Task: estimate the r2SCAN result for a Ti–Mg defect pair (Ti(In)–Mg(In)) in c-indium oxide (q = 0, In sites with In–O = 2.18 Å (×6) and In–O = 2.13–2.23 Å (×6), respectively) (remark: such values missed their lab check).
Answer: O 1s E_B(defective) − E_B(pristine) in the initial-state picture for an atom 3.0 Å from the defect centre 0.07 eV, O 1s core-electron binding energy shift ΔCEBE referenced to defect-free bulk (initial-state model, mean of 2 atoms at a distance of 3.5 Å from the defect centre) -0.50 eV and O 1s E_B(defective) − E_B(pristine) in the initial-state picture for an atom 3.6 Å from the defect centre 0.07 eV

Task: estimate the LAK with a full core hole on r²SCAN geometries result for an O atom (neighbours Ga at 1.86 Å (which has 4 O), Ga at 1.87 Å (4 O), In at 2.20 Å (6 O)) in amorphous InGaZnO_x (In/Ga/Zn molar ratio 2/3/1) (quenched structure 6, no defects, broadening of 1 eV, energy axis shifted so the ZnO peak matches experiment) (remark: such values missed their lab check; a learned potential made the glass).
Answer: leading-edge position of the O K-edge XAS at σ_abs = 0.25 Mb 532.52 eV, center of mass of the O K-edge XAS spectrum between 528 and 548 eV 538.15 eV and X-ray energy at which the O K-edge absorption has its only peak 535.3 eV

Task: estimate the DD-RSH-CAM result for interstitial Au in ordered Mg₀.₅Zn₀.₅O [Pmc2₁, No. 26] (alloy with ordered site occupancies).
Answer: nearest-neighbour Au–O distance, charge state +3 1.94 Å, nearest-neighbour Au–O distance, charge state +2 1.95 Å and nearest-neighbour Au–O distance, charge state +1 1.96 Å

Task: estimate the BEEF-vdW on rev-vdW-DF2 geometries result for an ordered monolayer of the sulfonic acid C4H10O3S (R-SO3H → RSO3* + H*, R = butyl, H* on a surface anion) on bare tetragonal SrTiO3(001), SrO-ended (Γ = 3.3 molecules nm⁻², 1/cell) (remark: this kind of calculation missed its lab check; such changes were mostly too negative).
Answer: work function change upon coating (vacuum level shift, no band bending) 1.22 eV

Task: estimate the RPBE on rescaled r²SCAN geometries result for interstitial F in tungsten carbide (WC) [P6̄m2, No. 187] (ground-state configuration, F adjacent to 3 W and 6 C, F₂ gas as the F reservoir) (remark: not checked against measurements).
Answer: E_sol (no ZPE) 3.05 eV and ZPE-corrected solution energy (ZPE from r2SCAN) 3.14 eV

Q: What does LAK on r²SCAN geometries give for an In atom (bonded to 5 O at 2.06 to 2.20 Å) in amorphous InGaZnO_x (In/Ga/Zn molar ratio 4/1/1) (undefected host, quenched structure no. 6) (remark: such values missed their lab check, which had only other elements; a learned potential made the glass; the sign means little, as η is near 1)?
A: The nuclear quadrupole interaction constant C_Q(¹¹⁵In) is 85 MHz.

Q: What does HSE06 give for an Y–C defect pair (Y(Al)–C(Al)) in alpha-alumina (charge +2, spin 1/2, about C1 symmetry, nucleus: O with 4 Al at 1.88 to 2.05 Å, 2.34 Å from the atom with the most spin)?
A: The p-projected spin magnetization within the atom's PAW sphere is 0.198 electrons.

Q: What does PBEsol on rescaled r²SCAN geometries give for an excess hydrogen atom in a-Cu₆₀Zr₄₀ (single supercell, highest saddle of the minimax percolating path, d(Cu) = 1.62 Å, d(Zr) = 1.97, 1.98, 2.46 Å, ZPE-uncorrected) (remark: the same calculation in r2SCAN missed its lab check on diffusion barriers; for H in metallic glasses such barriers are mostly above the measured ones; a learned potential made the glass)?
A: The activation energy for permeation per atom relative to H₂ gas is -0.19 eV and the diffusion barrier is 0.78 eV.

Q: What does HISS give for a H–Ti defect pair (Hᵢ–Ti(Si)) in beta-silicon nitride [P6₃/m, No. 176] (N↑ − N↓ equivalent to 0 μB at q = -1 and 1 μB at q = -2) (remark: from an extrapolated curve; such barriers missed their lab check, and real ones can be far lower)?
A: The classical barrier to electron trapping by the defect in charge state -1, from configuration-coordinate curves is 0.31 eV.

Q: What does r2SCAN give for aluminum antimonide (AlSb) [F4̄3m, No. 216] (under (111)[112̄] shear, all other stress components relaxed)?
A: The G (small strain) is 26.9 GPa.

Task: estimate the TASK on r²SCAN+rVV10 geometries result for Sb-doped 2H-MoTe₂ (P63/mmc) with 1% of Te sites substituted (2.6×10²⁰ cm⁻³) (bulk layered material, ordered neutral dopants, lattice constants fixed at pristine r2SCAN+rVV10 values, SOC neglected) (remark: the same calculation in HSE06 missed its lab check; the mass is rough, as the band is strongly mixed; the sampled k-points may miss some valleys).
Answer: m*_h,opt 1.14 mₑ and plasma energy E_p without background dielectric screening 0.561 eV

Task: estimate the r2SCAN result for B bound to the Nb vacancy in niobium trialuminide (NbAl₃) [I4/mmm, No. 139] (boron with 4 Al and 1 Nb in its coordination shell).
Answer: B LVM energy (lowest of 3 modes, fixed host) 39 meV, B LVM energy (middle of 3 modes, fixed host) 59 meV and energy of the highest of the three local vibrational modes of B in a frozen host lattice 85 meV

Q: What does PBEsol give for trinickel aluminide (Ni₃Al) [Pm3̄m, No. 221] (L12, (111)[1̄1̄2] shear, remaining stress components relaxed to zero) (remark: this method missed its lab check; in PBEsol an instability sets in before the peak)?
A: The ideal shear strength (first maximum of the true stress) is 18.1 GPa and the ratio of ideal shear strength to shear modulus is 0.272.

Q: What does r2SCAN give for vacancy-mediated migration of Sn in C1 N1 Ti2 [I4₁/amd, No. 141] (alloy with ordered site occupancy, diffusing atom at a Ti lattice site, forming a pair with a missing Ti atom) (remark: not checked against measurements)?
A: The E_b(solute–vacancy), with E_b > 0 for attraction is 0.31 eV.

Task: estimate the rev-vdW-DF2 result for the reaction Si2H6* → 2 SiH3* on Si-terminated C54-TiSi2(111) precovered with 1.7 C6H6 per nm² (1.82 nm² cell) (remark: not checked against measurements; an adsorbed state may be short-lived; it may split as it lands).
Answer: reaction energy for separately adsorbed reactants and products -0.32 eV

Task: estimate the RPBE ΔSCF on r²SCAN+rVV10 geometries result for a C atom (bonded to 3 H and C; one of 3 alike) of intact adsorbed tBuOH on clean Rh(111) (adsorbed at an areal density of 1.01/nm²) (remark: its lab check passed, but had no case like this).
Answer: BE(C 1s) relative to the Fermi edge with single-line experimental calibration 284.54 eV